rutile TiO2 (P42/mnm), Cr on Ti's site, net spin 0 μB at charge +2 and 1 μB at charge +1 by HSE06 hybrid DFT (remark: a lower electronic state was found; depends on the cell's size; the host also self-traps holes; such barriers missed their lab check, and real ones can be far lower) -> classical capture barrier from the configuration-coordinate curves (hole capture at charge +1) 0.11 eV, Marcus capture barrier (hole capture at charge +1) 0.10 eV
wurtzite gallium nitride (P63mc), complex formed by a Mg substitutional on Ga and a Ca substitutional on Ga, charge -1, spin 1/2, about Cs symmetry, nucleus: Ga with 4 N at 1.90 to 1.97 Å, 3.43 Å from the atom with the most spin, mean of 2 alike by HSE06 hybrid DFT -> quadrupole coupling eQVzz/h of ⁶⁹Ga -12.7 MHz, field-gradient asymmetry η 0.70, net spin on the atom (in its Voronoi cell) -0.001 electrons, net p spin on the atom (in its PAW sphere) -0.001 electrons
monoclinic hafnium oxide, complex formed by a W substitutional on Hf and a Si substitutional on Hf, charge 0, spin 1, about C1 symmetry, nucleus: O with 1 W at 2.03 Å and 2 Hf at 2.05 to 2.14 Å, 2.03 Å from the atom with the most spin by PBEsol on HSE06 geometries -> isotropic ¹⁷O hyperfine coupling a -2.04 MHz, axial ¹⁷O hyperfine coupling b (A∥ = a + 2b) -2.47 MHz, quadrupole coupling eQVzz/h of ¹⁷O 1.91 MHz, net spin on the atom (in its Voronoi cell) 0.048 electrons
acetic acid adsorbed on β-Si3N4(10-10) with 4.5 NH2 and 4.5 NH per nm², not dissociated, surface concentration 0.76E14 cm-2 by ωB97M-V//r²SCAN+rVV10 (remark: not checked against measurements) -> adsorption energy (negative if bound) -0.91 eV
bixbyite yttrium oxide, Cu substitutional on Y, Y site, CN = 6 (O), d_avg = 2.28 Å, M = 1 μB (q = -1), 0 μB (q = -2) by HISS (remark: it has rearranged away from the named sites; such values missed their lab check) -> vertical emission energy if radiative (electron capture at charge -1) 0.62 eV, vertical photoionization energy (electron release from charge -2) 4.01 eV
monoclinic ScAl7N8 (Cm), Li substitutional on Sc, ordered alloy by DD-RSH-CAM -> distance from the Li atom to its nearest neighbour, N (charge +4) 1.84 Å, displacement of the Li atom from the lattice site (charge +4) 0.80 Å, distance from the Li atom to its nearest neighbour, N (charge +3) 1.82 Å, displacement of the Li atom from the lattice site (charge +3) 0.64 Å, distance from the Li atom to its nearest neighbour, N (charge +1) 1.87 Å, displacement of the Li atom from the lattice site (charge +1) 0.06 Å
amorphous InGaO_x (In/Ga = 1/5), Ga atom (neighbours O at 1.82, 1.84, 1.89 and 1.91 Å; nearest metal Ga at 2.95 Å), sample 5, generated by quenching, no defect introduced by r²SCAN ΔSCF (remark: not checked against measurements; a learned potential made the glass) -> core-level Ga 2p binding-energy shift (relative to its element's mean in the defect-free film) 0.07 eV
TaN (P-62m), Ag migration by the interstitial mechanism by RPBE on r²SCAN geometries (remark: not checked against measurements) -> migration barrier (within the (001) plane) 2.67 eV, migration barrier (in all three dimensions) 2.75 eV, energy of the true interstitial above the lowest form, where it takes a host atom's site 0.57 eV, migration barrier as a true interstitial, never resting on a host atom's site 2.10 eV